triclinic PtTi16V7O40 (platinum titanium vanadium oxide) in P-1, No. 2 by r2SCAN+U => crystal density 4.70 g/cc, decomposition energy (negative if stable) 79 meV atom⁻¹
Sr11GdBi11Cu12MgS36 in Pm, (011) surface by DFT (r2SCAN) => surface energy per unit area 0.39 J/m2
double perovskite AlCa2O6Ta, copper interstitial (Cu(i)) by r2SCAN, against HSE06's band edges => position of the defect's donor level below E_CBM 0.59 eV, acceptor CTL w.r.t. VBM 5.49 eV, distance of the deepest charge transition level from the closer band edge 2.32 eV
orthorhombic Al2AsInP2 in Cmc2_1, No. 36 by r2SCAN+rVV10 => magnetic moment per atom 0.00 μ_B/atom
Ti2MnCo3 in R-3m by DFT (r2SCAN) => magnetic moment per atom 0.79 μ_B/atom
cubic Ba4As3 (barium arsenide) in I-43d, No. 220 by DFT (PBEsol) => calculated energy gap 0.00 eV
tetragonal Be12Cu8Sc4Zn3Zr2 in I4/mmm, No. 139 by DFT (LDA) => shear modulus 90 GPa, modulus of elasticity 220 GPa
monoclinic Al2AsSb in C2, No. 5 by G0W0 with spin-orbit coupling => calculated energy gap 1.90 eV
monoclinic BiKNbO6Rb in Pc, No. 7 by DFT (r2SCAN) => K0 105 GPa
SrLa15Ni8O24F16 in P1 by r2SCAN+U (remark: the magnetic order is undecided) => maximum local magnetic moment 1.68 μB, Js 0.10 T, ferromagnetic stabilization energy relative to the lowest competing magnetic order -13 meV per magnetic atom
cubic BaO3Os by DFT (PBEsol) => maximum local magnetic moment 0.33 μB, Js 0.14 T, magnitude of the spin polarization at the Fermi level 9 %, ferromagnetic stabilization energy relative to the lowest competing magnetic order 6 meV per magnetic atom
rhombohedral copper(II) telluride (CuTe) in R3m, No. 160, (0001) surface by RPBE => RPBE-calculated adsorption energy E_ads for CO -0.01 eV, RPBE-calculated adsorption energy E_ads for COOH 0.18 eV, ΔE_CO* − ΔE_COOH* calculated with RPBE -0.19 eV